According to rVV10, MnFe2Co4Pd2 [P3m1] (remark: doubtful: it includes the strain energy of another functional's geometry) has a formation energy of 0.17 eV/atom.
At the RPA@r2SCAN level, YHfNi2 [P4/mmm] shows a formation energy of -0.38 eV/atom.
According to MS0, DyInSe2 [R-3m] has a formation energy of -1.33 eV/atom.
At the HSE06 level, Sr2UNiO6 [Fm-3m] (remark: doubtful: it includes the strain energy of another functional's geometry) shows a formation energy of -2.91 eV/atom.
According to r2SCAN, In2GaSb3 [C2/m] (remark: doubtful: it relaxed to a cell whose proportions differ from the given one's by over 8%) has a formation energy of -0.02 eV/atom.
At the MACE-MPA-0 (machine-learned potential) level, SrMgAg2Au3 [C2] shows a formation energy of -0.47 eV/atom.
At the PBEsol level, CuCdZn2O4 [P3m1] (remark: doubtful) shows a formation energy of -1.05 eV/atom.
At the HSE06 level, Cu4PbSiS4Se2 [Cm] (remark: doubtful: it includes the strain energy of another functional's geometry) shows a formation energy of -0.39 eV/atom.
According to optPBE-vdW, FeCdSn5 [Ama2] has a formation energy of 0.12 eV/atom.
According to LDA, MnFe3Al4 [P4/mmm] has a formation energy of -0.37 eV/atom.
At the r2SCAN level, RbCaSbBr6 [P-31c] shows a formation energy of -1.66 eV/atom.
According to r2SCAN, Pd2AgS4 [P2/m] has a formation energy of -0.28 eV/atom.
According to PET-OMat-S (machine-learned potential), Ta3Ru [Pm-3n] has a formation energy of -0.24 eV/atom.
According to r2SCAN, Al2Si2O7 [P21/c] has a formation energy of -3.17 eV/atom. Experimentally, Al2Si2O7 (phase not stated) has a formation enthalpy of -767.5 kcal/mol (298 K).
According to PBEsol, ZrVS2 [Pmma] has a formation energy of -1.32 eV/atom.
According to rev-vdW-DF2, HfZrO6 [Pm] has a formation energy of -2.65 eV/atom.